Calculations on rhombohedral BaSrTl2I6 (R3, rhombohedral) (+3% uniaxial strain along [0001]) with r2SCAN meta-GGA yield a ⟨ε_⊥⟩ of -1.139 %. Calculations on tetragonal Au5Zn4Ge (P4/mmm, tetragonal) (at 8 GPa) with mBEEF yield a DOS within ~0.2 eV of E_F of 0.212 states/eV per atom. Calculations on monoclinic PbSnSb2O8 (C2/m, monoclinic) with GW (G₀W₀@r2SCAN) yield a calculated VBM–CBM gap of 3.20 eV. With r2SCAN+D3(BJ), we obtain for monoclinic TiSn2Pt2Se10 (C2/m, monoclinic) (at 3 GPa) a V/N of 22.0 A^3/atom.